Simulation summary

We ran DFT (PBEsol) on the (110) surface of MoB4 (molybdenum tetraboride) (space group No. 71) (10.1 Å film) and found that its average distance from each atom to its closest neighbor is 1.830 Å, its film thickness t from the outermost nuclear positions is 8.167 Å and its min. internuclear distance is 1.675 Å.
We ran DFT (PBE) on a (11-20)-oriented WNb2CN2 surface (space group No. 156) (5.9 Å film) and found that its average distance from each atom to its closest neighbor is 2.100 Å, its film thickness t from the outermost nuclear positions is 4.338 Å and its min. internuclear distance is 2.014 Å.
We ran DFT (PBE) on H on the O site (H(O)) (site 3 of 6) in GaAl3O6 (space group No. 8) (1 in 24) (remark: doubtful: it includes the strain energy of another functional's geometry) and found that its substitution energy E_sub is 6.79 eV.
When a (100)-oriented NaK4Cl5 surface (space group No. 12) (12.8 Å film) is calculated with DFT (PBE), the surface energy σ is 0.33 J/m^2.
When As on the S site (As(S)) in VSSe (space group No. 186) (1 in 8) is calculated with PBE+D3(BJ), the length of lattice vector a is 3.212 Å, the lattice constant c is 11.79 Å, the avg. dopant–NN distance (3 neighbors) is 2.488 Å and the lattice volume change on a per-atom basis is -0.055 %.
We ran revPBE on the (110) surface of Co2PtAl (space group Pmmm) (8.5 Å film) and found that its density of states N(E) averaged over approximately EF ± 0.2 eV is 1.289 states/eV per atom, its spin polarization near the Fermi level is -66.49 % and its maximum spin magnetic moment on a single atom is 1.539 Bohr magnetons.
We ran PET-OMAD-S (machine-learned potential) on SnPbSe2 (space group P4/mmm) and found that its bulk modulus is 47 GPa.
We ran EAM (force field) on CoFe3 (space group No. 71) and found that its bulk modulus is 181 GPa.